Simulation summary

According to PBEsol ΔSCF on r2SCAN geometries, an added Nb atom (bonded to 4 O at 1.80 to 1.98 Å; 2.5 Å into the amorphous SiO2 from the electrode's outer plane) at Nb on Si's site (2.5 Å into the amorphous SiO2 from the electrode's outer plane) in a stack of amorphous SiO$_{2}$ film with Ru(0001) top and bottom electrodes and 1.1 × 10¹⁴ cm⁻² of extra oxygen (remark: atoms' shifts narrowly missed their lab check; one small model of the interface; a final state screened by an electron from the metal, up to 1 eV under the poorly screened one; the oxide's binding energies are probably too high) has a Nb 3d XPS binding energy difference (solid vs. Fermi level minus gas-phase NbF$_{5}$ vs. vacuum level) of -11.46 eV.

According to HSE06 on r2SCAN geometries, a Ga atom (bonded to 4 O; 3.85 Å from the defect) at an O vacancy with two H 2.2 and 4.7 Å away (charge +2; as one H on metal and a hydroxyl; the missing O was bonded to 2 In, 1 Ga and 1 Zn; the metals nearest to the vacant site are Zn at 2.0 Å, Ga at 2.1 Å, In at 2.5 Å, In at 2.9 Å and Ga at 3.2 Å) in amorphous 1:2:1 indium-gallium-zinc oxide (remark: such values missed their lab check; a learned potential made the glass; the sign means little, as η is near 1) has a ⁷¹Ga NMR quadrupolar coupling parameter C_Q of 18.4 MHz.

At the rev-vdW-DF2//r2SCAN+rVV10 level, the etch step *RuCl3 + *Cl → RuCl4(g) (the Ru is an adatom, and takes Cl from the terrace) on Cl-covered Ru(10$\bar{1}$0) (6.5 Cl atoms per nm² on the terrace) (0.92 nm² surface cell) (remark: not checked against measurements; its electronic state is in doubt; r2SCAN+rVV10's magnetism here may be an artefact) shows an E$_{a}$ of 0.49 eV and a reverse activation barrier relative to the adsorbed products of 0.37 eV.

According to r2SCAN with half a core hole, an O atom (neighbours Ga at 1.86 Å (which has 5 O), In at 2.10 Å (6 O), In at 2.12 Å (6 O)) in amorphous 3:2:1 indium-gallium-zinc oxide (defect-free, melt-quenched sample 7, broadened by 1 eV, energy scale aligned to the experimental peak of ZnO) (remark: not checked against measurements; a learned potential made the glass) has an O K-edge absorption cross section at the 1st of 3 peaks of 0.76 Mb, an O K-edge XAS peak cross-section (peak 2 of 3) of 1.10 Mb and an O K-edge XAS peak height (absolute cross section, 3rd of 3 peaks) of 0.86 Mb.

According to rev-vdW-DF2, atomic Cl adsorbed on Ni/Si-terminated NiSi(111) precovered with 7.8 Ni per nm² (1.16 nm² cell) has a shortest Cl–Ni bond length between adsorbate and surface of 2.23 Å.

At the PBEsol on HSE06 geometries level, a defect pair of a P-for-C substitution and O in an interstitial position in 4H-silicon carbide (4H polytype, charge 0, spin 1/2, on the quasi-cubic site of C, about C1 symmetry, nucleus: P with 1 O at 1.56 Å and 3 Si at 2.11 to 2.14 Å, part of the defect, 2.91 Å from the atom with the most spin) (remark: this charge is never the stable one; probably depends on the cell's size; sensitive to the k-mesh) shows an atomic spin population (Voronoi partitioning) of 0.057 electrons.

At the PBEsol on r2SCAN geometries level, vacancy-mediated Cr diffusion in vanadium aluminum carbide (space group P6$_{3}$/mmc, hexagonal) (Al-site substitutional–vacancy pair, vacancy also on the Al site) (remark: the same calculation in r2SCAN missed its lab check; diffusion in real samples may be far faster) shows an equilibrium-vacancy diffusion activation energy with μ_Al set to bulk Al of 4.04 eV.

According to r2SCAN meta-GGA, cleavage through a sheet of interstitial H in the (100) plane of Ir (space group Fm-3m) (13.54 H per nm² or 1 per primitive cell of the plane, neutral cell, cut between atomic planes 1.92 Å apart) has an unrelaxed separation energy at an opening displacement of 0.25 Å of 0.261 J m-2, an unrelaxed separation energy at an opening displacement of 0.45 Å of 0.674 J m-2, an unrelaxed separation energy at an opening displacement of 0.65 Å of 1.086 J m-2, an unrelaxed separation energy at an opening displacement of 0.9 Å of 1.502 J m-2, an unrelaxed separation energy at an opening displacement of 1.4 Å of 1.980 J m-2 and an unrelaxed separation energy at an opening displacement of 2.2 Å of 2.268 J m-2.

According to HISS, a defect pair of an In-for-Ga substitution and a N self-interstitial in gallium nitride (total spin moment of 2 μB in the +1 charge state and 1 μB in the 0 charge state, with a metastable structure in the 0 charge state) (remark: the pair isn't bound at some charges; this method missed its lab check) has an ε(+/0) − E$_{v}$ of 2.42 eV and an E$_{c}$ − ε(+/0) of 1.63 eV.

According to PW6B95-D3(BJ)//ωB97X-D3(BJ), an intermediate of the gas-phase ligand exchange Ni(CH2CHCH2)Cp + SiH2I2 → NiCpI + SiH2ICH2CHCH2 (S = 0, has the new Ni–I bond and the Ni–C bond to be cleaved, lacks the other reacting bonds) (remark: not checked against measurements) has a relative enthalpy ΔH at 298 K (isolated reactants taken as zero) of 25.6 kJ/mol.

At the RPBE level, an Ni-site Al substitution at the coincidence interface joining Pnma NiSi(010) to Ta-terminated WC-type TaN(0001) (interfacial solute density of one atom per 1.42 nm², 5:19 surface cells in coincidence at 7.4°, TaN side strained by 3.5% and -3%) (remark: not checked against measurements; an idealized interface, with no sites tried inside the TaN) shows an impurity segregation energy at the most favourable site with respect to a substitutional lattice site in bulk NiSi (negative = exothermic) of -1.65 eV.

At the r2SCAN ΔSCF on r2SCAN+rVV10 geometries level, an F atom (in C4F4; bonded to C; F-C 1.30 Å) of reacted hexafluorobutadiene (split into C4F4 (on Hf and O) and 2 × F (on Hf)) on clean (001)-oriented monoclinic HfO$_{2}$ surface (coverage 0.95 × 10¹⁴ cm⁻²) (remark: its lab check passed, but had no case like this; the surface is metastable, as it has a lower form; other products may be lower) shows a F 1s BE (vs. E$_{vac}$ of the adsorbate-free surface, one-point calibration to experiment) of 694.01 eV.

At the binary-encounter-Bethe (BEB) theory on G0W0 levels//ωB97X-D3(BJ) level, gaseous TeCl (name: tellurium monochloride) (remark: this method missed its lab check) shows a peak electron-impact TICS of 9.08 Å².

According to HISS, a defect pair of a B-for-Si substitution and a Ge-for-Si substitution in alpha-quartz silica (space group P3$_{2}$21, trigonal) (total spin moment of 1 μB in the -2 charge state and 0 μB in the -3 charge state, with a metastable structure in the -3 charge state) (remark: one charge is never the lowest (negative U); the pair isn't bound at some charges; an unsure charge correction) has a generalised configuration coordinate offset ΔQ between the -2 and -3 charge states of 4.70 amu^½ Å and a max. atomic displacement, -2/-3 of 0.73 Å.

At the HSE06 at r2SCAN's lattice level, an Al-for-La substitution in hexagonal lanthanum oxide (space group P$\bar{3}$m1, trigonal) (charge -1, Cs but nearly C3v symmetry, local vibrational mode: the 3rd highest of 4, mostly of atoms other than the defect's Al) (remark: its lab check passed, but had no case like this) shows a ν$_{harm}$ of 666 cm-1.

According to rev-vdW-DF2 on r2SCAN+rVV10 geometries, the reaction Zn-O + H2O → Zn-OH + H-O of one molecule with one Zn-O bond in amorphous ZnSnO3 (at one 2.06 Å bond picked as typical, with the attacked Zn bonded to 4 O, and the leaving O to 3 Zn and 1 Sn at angles of 86°, 109° and 118° to the bond) (remark: not checked against measurements; a learned potential made the glass; other bonds change too; the search is unsure in glasses with a metal) has an encounter complex energy relative to the infinitely separated molecule and glass of 0.80 eV.

At the TASK level, Ca$_{2}$Pt$_{2}$Cd (space group Immm, orthorhombic) (remark: not checked against measurements) shows a S$_{F}$, summed over both spins of 20.8 Å⁻², a Fermi velocity averaged over the Fermi surface of 8.26 ×10⁵ m/s and a density of states at the Fermi level of 0.371 states/(eV atom).

According to r2SCAN meta-GGA, Ge-site Ni at a perfect (undissociated) screw dislocation in germanium (space group Fd$\bar{3}$m, cubic) (Burgers vector 1/2⟨110⟩, line along ⟨110⟩, core structure: glide set, reconstructed with a double period, one defect per 16.1 Å of line) (remark: this method missed its lab check in Si) has a defect–dislocation binding energy at E$_{F}$ = E$_{V}$ + 0.05 eV, positive for attraction of 1.03 eV and a defect–dislocation binding energy at E$_{F}$ = E$_{V}$ + 0.15 eV, positive for attraction of 0.97 eV.

At the r2SCAN meta-GGA level, an As-for-P substitution in ordered Ga$_{0.75}$Al$_{0.25}$P (space group P$\bar{4}$3m, cubic) (chemically ordered alloy) shows a net atomic charge of As from Bader analysis, defect charge state 0 of -1.12 e.

According to B3LYP-D4/C-PCM, the first transition state in the aqueous cleavage of the Si-N bond of Si(OSiH3)3-NHSiH3 (a cluster model of silicon oxynitride) by H3PO4 with H3O⁺ (3 further explicit waters, etchant at 1 mol/L, its parts already together, associative path; at this point: Si-O forms) has a r(Si–N_leaving) of 1.858 Å, an unsigned wavenumber of the imaginary mode of 69 cm-1, a forming Si–O bond distance of 2.376 Å and a ∠(forming bond, bond to LG) of 176 degrees.

At the r2SCAN meta-GGA level, C on Si's site next to Hf on Si's site in β-Si3N4 (space group P63/m) (net spin 0 μB at charge -2 and 1 μB at charge -3) (remark: it has rearranged away from the named sites; such energies were too low in their lab check) shows a vertical luminescence energy for conduction-band electron capture, initial defect charge -2 of 0.20 eV, a vertical photoionization energy for electron emission from charge state -3 of 1.87 eV, a photon energy of vertical emission on hole capture at charge -3, if radiative of 3.12 eV and a Franck-Condon photoionization energy for hole release from charge -2 of 4.78 eV.

According to r2SCAN-D4//ωB97X-D3(BJ), the gas-phase insertion reaction of SiCl$_{2}$ with Nb(CH$_{3}$)$_{3}$Cl$_{2}$ giving Nb(SiCl$_{2}$CH$_{3}$)(CH$_{3}$)$_{2}$Cl$_{2}$ (remark: the same calculation in ωB97M-V missed its lab check on transition metals' reaction enthalpies) has a ΔH$_{r}$(T = 298 K) of -187.7 kJ/mol.

According to DD-r2SCAN, an Os-for-Ti substitution in rutile titanium dioxide (total spin moment of 1 μB in the +3 charge state and 2 μB in the +2 charge state) (remark: depends on the cell's size; such values missed their lab check) has a luminescence band width at 0 K for capture of an electron by the defect with charge +3 of 0.47 eV.

According to r2SCAN on HSE06 geometries, a defect pair of a Ga-for-Ge substitution and a Si-for-Ge substitution in argutite (germanium dioxide) (charge 0, spin 1/2, about Cs symmetry, nucleus: Ge with 6 O at 1.83 to 2.05 Å, 2.05 Å from the atom with the most spin) (remark: the isotropic part lacks core polarization) has an isotropic ⁷³Ge hyperfine constant of 4.88 MHz and a ⁷³Ge axial hyperfine parameter b (defined by A∥ = a + 2b) of 0.17 MHz.

According to r2SCAN on HSE06 geometries, a defect pair of a C-for-N substitution and a Mg-for-Al substitution in aluminum nitride (charge +1, spin 1/2, about C1 symmetry, nucleus: N with 4 Al at 1.85 to 1.90 Å, 3.09 Å from the atom with the most spin) (remark: this charge is never the stable one) has a quadrupolar coupling constant C$_{Q}$ for nitrogen-14 of -0.35 MHz and an atomic spin population (Voronoi partitioning) of 0.043 electrons.

According to HSE06 hybrid DFT, O-site vacancy in 5:1 In:Ti amorphous oxide (cation atomic ratio) (averaged over 7 sites with 2 In and 1 Ti around the O site) (remark: a learned potential made the glass; not checked against measurements) has a smallest single-jump barrier for the vacancy to move, charge +2 of 0.51 eV.

According to HSE06 on r2SCAN geometries, a Ga atom (bonded to 5 O; 3.60 Å from the defect) at an O vacancy holding one H (charge +1; as H on metal; the missing O was bonded to 3 In and 1 Ga; nearest metals In at 2.2 Å, In at 2.2 Å, In at 2.2 Å, Ga at 2.3 Å and Ga at 4.0 Å) in amorphous indium-gallium oxide (2:1 In:Ga) (remark: such values missed their lab check; a learned potential made the glass) has a ⁷¹Ga NMR quadrupolar coupling parameter C_Q of 18.0 MHz.

According to rev-vdW-DF2//r2SCAN+rVV10, the reaction Hf(acac)* + F* + Hacac(g) → Hf(acac)2* + HF(g) at a top Hf atom (originally bonded to 6 F) on HfF4(-111) (1.78 nm² cell) (remark: not checked against measurements) has a ligand uptake energy (negative = exothermic) of -0.31 eV.

At the HSE06 ΔSCF on r2SCAN geometries level, a random atom in amorphous 10:1:1 indium-gallium-zinc oxide (in the absence of defects) (remark: not checked against measurements; a learned potential made the glass) shows a Zn 2p core-level binding energy shift relative to the Zn average in the defect-free film (maximum over 14 sites) of 0.43 eV, a 1σ of the Zn 2p CLS (N = 14 sites) of 0.27 eV, a Zn 2p ⟨ΔE$_{b}$⟩ over the 8 sites with bonds to 4 O (zero at the mean Zn binding energy of the film without defects) of 0.01 eV and a Zn 2p ⟨ΔE$_{b}$⟩ over the 6 sites with bonds to 5 O (zero at the mean Zn binding energy of the film without defects) of -0.12 eV.

According to ωB97M-V/SMD//B3LYP-D4, the water-induced splitting of the Si–N linkage of Si(NH$_{2}$)$_{2}$(OH)-NHSiH$_{3}$ (a molecular model of silicon nitride) in aqueous media (in water alone, 1 additional explicit solvent water, associative mechanism) (remark: this method missed its lab check) has a Gibbs free energy of the product complex relative to the separated reactants at 25 °C of -32.5 kJ/mol.

According to one-shot HSE06 on r2SCAN+rVV10 orbitals and geometries, a freestanding Al$_{2}$O$_{3}$ thin film with (010) surfaces and 10 cation layers derived from the bulk θ structure (C2/m) (reference cell for hkl: 11.8 × 2.9 × 5.6 Å, adsorbate loading per face: 6 H$_{2}$O per 64 Å²) (remark: not checked against measurements) has an energy above the bulk α polymorph (corundum, R$\bar{3}$c) plus free H$_{2}$O at 0 K of 3.8 meV per cation and a parent-crystal energy versus bulk α (corundum, R$\bar{3}$c) phase of 45.1 meV per cation.

At the r2SCAN meta-GGA level, a free-standing (10$\bar{1}$0) slab, 2.99 nm thick, of Pt$_{2}$Al$_{3}$ (space group P$\bar{3}$m1, trigonal) (25 atomic planes, both outermost planes Al, [1$\bar{2}$10] transport at 300 K, from projections onto atom-centered spheres) shows a proportion of the total ballistic conductance G$_{bal}$ in atomic plane 13 from the top (a plane of aluminum) of 0.9 %.